formula & symmetry & functional & calculated extent of unoccupied surface states into the band gap [eV] & calculated energy by which filled surface states extend into the bandgap [eV] & calculated total extent of surface states into the band gap [eV] \\
\hline
SrC2 & P3121 & a search for surface states (r2SCAN) & 0.00 & 0.25 & 0.25 \\
Al2ZnAs2Te & Pmn21, orthorhombic & a search for surface states (r2SCAN) & 0.02 & 0.00 & 0.02 \\
BeSi4O9 & C2, monoclinic & a search for surface states (r2SCAN) & 0.11 & 0.03 & 0.14 \\
AlIn3Tl4S8 & P4/nbm, tetragonal & a search for surface states (r2SCAN+rVV10) & 0.00 & 0.00 & 0.00 \\